## Rb2TlSbO3 (space group P213)
r2SCAN results
V/N: 23.8 Å³ per atom

## orthorhombic ThPd5 (space group Cmmm)
r2SCAN results
V/N: 17.3 Å³ per atom

## rhombohedral CuAsO3 (space group R3c), spin polarisation off
r2SCAN results
V/N: 11.0 Å³ per atom

## trigonal Zr2Os (space group P-3m1)
r2SCAN results
V/N: 18.9 Å³ per atom